{"formula": "MoCp2H2/H2O2 thermal ALD process for Mo on Mo(110)", "case": "doses: 10 Pa for 2 s then 100 Pa for 10 s, with 5 s purges", "xc": "a mean-field microkinetic model on rev-vdW-DF2 (worse than guessing on published processes)", "remark": "this model missed its lab check; the model has no sink for the precursor's carbon, so any that stays limits growth; saturation is unsure, as dense layers rebuild the surface; rests on which adsorbates are assumed to crowd each other; the precursor may go on decomposing, so the real window may end far lower; the film may be impure", "onset temperature of the ALD window in a scan from 50 to 400 °C [°C]": 375}
{"formula": "thermal ALD recipe for Rh on Rh(111) (Rh(Me-amd)(CO)2 pulse, purge, O2 pulse, purge)", "case": "doses: 10 Pa for 2 s then 100 Pa for 10 s, with 5 s purges, Me-amd: N,N'-dimethylacetamidinate", "xc": "a mean-field microkinetic model on r2SCAN+rVV10//rev-vdW-DF2 (worse than guessing on published processes)", "remark": "this model missed its lab check; the model has no sink for the precursor's carbon, so any that stays limits growth; the slab's lower magnetic state isn't used", "onset temperature of the ALD window in a scan from 50 to 400 °C [°C]": 300}